Calculated properties

formula & system & method & remark & minor principal strain imposed on the electrode to fit the film (positive in tension) [%] & maximum in-plane principal strain applied to the electrode to match the film (positive for tension) [%] \\
\hline
a shorted capacitor of monoclinic (P21/c) HfO2 (001) between Ir(110) electrodes & 8 cation planes thick, clamped to the polar phase's lattice, twofold axis a along the polar phase's long axis, fcc Ir strained to fit the film, abrupt single-domain model & r²SCAN+rVV10 & not checked against measurements & -4.0 & -2.3 \\
wurtzite AlN(0001) sandwiched between short-circuited Ru(0001) electrodes & 16 cation planes thick, hcp Ru strained to fit the film, abrupt single-domain model & r²SCAN+rVV10 & not checked against measurements & -0.5 & -0.5 \\
wurtzite Al0.86B0.14N(0001) sandwiched between short-circuited Ru(0001) electrodes & 8 cation planes thick, ordered alloy with zigzag chains of the rarer cation, hcp Ru strained to fit the film, single domain & r²SCAN+rVV10 & not checked against measurements & -1.0 & -0.8 \\
short-circuited WN(0001)/ZnO(0001)/WN(0001) capacitor with a wurtzite film and N-terminated electrodes & 8 cation planes thick, NiAs-type WN strained to fit the film, abrupt single-domain model & r²SCAN+rVV10 & not checked against measurements & -1.1 & -1.1 \\